Computed values

* CsAsH (P-1): HSE unit cell dimension a 12.38 Å, b-axis lattice constant 5.678 Å, cell parameter along the c axis 5.214 Å, mass density 3.785 g/cc, ⟨dNN⟩ 2.060 Å, average distance from Cs to its 3 nearest neighbors 3.113 Å
* tetragonal perovskite TiPbO₃, +0.75% uniaxial strain along [110]: r²SCAN unit cell dimension a 3.888 Å, mass density 7.771 g/cc, ⟨dNN⟩ 1.999 Å, shortest Pb–X distance (X in the first shell) 2.504 Å, first-shell Pb bond distance (max.) 2.812 Å, average strain perpendicular to the loading direction -0.680 % [lab value: unstrained TiPbO3 (P4mm): a = 3.896 Å (perovskite cell, c/a 1.063); unstrained TiPbO3 (tetragonal, P4mm): density 7.999 g/cm³ (single crystal)]